First-principles data

An oxygen interstitial defect in trigonal ditungsten carbide [P3̄1m] (lowest-energy site, O coordinated by 4 W and 3 C, O from H₂O with H₂ as by-product) was studied in r2SCAN (remark: not checked against measurements), where its solution energy without ZPE correction equals 1.99 eV and its heat of solution with zero-point correction equals 1.79 eV.

A sulfur interstitial defect in hexagonal pentatitanium trisilicide [P6₃/mcm] (minimum-energy position, CN = 6 (S–Ti), via dissociation of H₂S into dissolved S and free H₂) was studied in r2SCAN+rVV10 on rescaled r2SCAN geometries (remark: not checked against measurements), where its solution energy without ZPE correction equals -3.16 eV and its solution energy including r2SCAN zero-point energy equals -3.23 eV.

Within optB86b-vdW on r2SCAN geometries, a palladium interstitial defect in orthorhombic dimolybdenum carbide [Pbcn] (remark: not checked against measurements) is found to have a solution energy of Pd relative to bulk Pd of 5.18 eV.

Within HSE06 on r2SCAN geometries, bismuth interstitial in hydrogenated silicon nitride glass (SiN:H), 20 at.% hydrogen (net charge +1, Fermi energy at midgap, cell average over ground-state sites) (remark: not checked against measurements; the glass is a bond-switching model; the guest binds to a flaw of the glass in some cells) is found to have a solution energy relative to a free bismuth atom of 0.33 eV.

Within r2SCAN, the bound Br–vacancy pair, with the vacancy on the Si site, in cubic cobalt monosilicide [P2₁3] (Br adjacent to 7 Co and 6 Si, including the cost of creating the vacancy, HBr as Br source with H₂ as by-product, elemental reservoir for the removed Si) (remark: not checked against measurements) is found to have a solution energy without ZPE correction of 6.19 eV and a heat of solution with zero-point correction of 6.20 eV.

An oxygen interstitial defect in tetragonal Ti₂CN [I4₁/amd] (most stable site, O takes a site of N and pushes that atom out, O next to 6 Ti and 1 C, one N atom moved from its own site to a site of C, host C displaced off the lattice sites, O taken from H2O with release of H2) was studied in PBEsol on rescaled r2SCAN geometries (remark: not checked against measurements; the lowest interstitial has a host atom off its site, which may take a high barrier to reach; in the undisturbed crystal it would dissolve less, bind to vacancies much more strongly and perhaps move faster), where its solution energy without ZPE correction equals 3.01 eV and its solution energy including r2SCAN zero-point energy equals 2.78 eV.

interstitial Au in amorphous SiO₂ (net charge -1, Fermi energy at midgap, cell average over ground-state sites) was studied in PBEsol on r2SCAN geometries (remark: not checked against measurements; a learned potential made the glass), where its solution energy referenced to bulk Au equals 3.92 eV and its solution energy relative to a free gold atom equals 0.19 eV.

The bound S–vacancy pair, with the vacancy on the N site, in orthorhombic molybdenum mononitride [Pnma] (S adjacent to 6 Mo and 6 N, including the cost of creating the vacancy, H₂S as S source with H₂ as by-product, elemental reservoir for the removed N) was studied in r2SCAN (remark: not checked against measurements; the defect's cell may have distorted, which slightly raises its energy), where its solution energy without ZPE correction equals 2.05 eV and its heat of solution with zero-point correction equals 2.00 eV.

Interstitial Li in ZrC [Fm-3m] was studied in RPBE on r2SCAN geometries (remark: not checked against measurements), where its solution energy of Li relative to bulk Li equals 3.26 eV.

The bound C–vacancy pair, with the vacancy on the Ir site, in tetragonal iridium oxide [P4₂/mnm] (C uptake from CH₄ with H₂ evolution, at a site bordered by 3 O, counting the cost of creating the vacancy by moving one Ir to its elemental phase) was studied in r2SCAN+rVV10 on rescaled r2SCAN geometries (remark: not checked against measurements), where its solution energy without ZPE correction equals 3.75 eV and its solution energy including r2SCAN zero-point energy equals 3.26 eV.

A gallium dopant on a tantalum site in tetragonal TiTaN₂ [I4₁/amd] (ordered alloy) was studied in optB86b-vdW on r2SCAN geometries (remark: not checked against measurements), where its Ga impurity formation energy, referenced to bulk Ga and bulk Ta equals 2.68 eV.

Within PBEsol on rescaled r2SCAN geometries, F trapped at a vacancy of Al in Ni2Al3 [P-3m1] (the lowest of the inequivalent Al sites, F next to 2 Al, one Ni atom moved from its own site to a site of Al, including the vacancy's formation, F taken from HF with release of H2, removed Al referred to the pure element) (remark: not checked against measurements) is found to have a solution energy without ZPE correction of 2.72 eV and a solution energy including r2SCAN zero-point energy of 2.65 eV.